Calculated properties

Task: estimate the HSE06 ΔSCF on r2SCAN+rVV10 geometries result for a surface As atom (bonded to 2 Ga, and to O of the adsorbate; 1.3 Å above the adsorbate-free surface's top heavy atom) beside intact adsorbed O3 on pristine GaAs (110) facet (surface concentration Γ = 0.74 nm⁻²) (remark: its lab check passed, but had no case like this; at best metastable, as a reacted form is lower; a bond of the surface opens).
Answer: As 3d5/2 core-level shift with respect to the substrate line 0.77 eV

Task: estimate the HSE06 ΔSCF on r2SCAN+rVV10 geometries result for an As atom (bonded to 3 H, and to Ga of the surface) of intact adsorbed AsH3 on pristine In$_{0.5}$Ga$_{0.5}$As (110) facet (surface concentration Γ = 0.69 nm⁻²) (remark: not checked against measurements; the alloy is an ordered stand-in).
Answer: As 3d5/2 binding energy shift relative to As bonded to 3 H in gas-phase AsH$_3$ -0.92 eV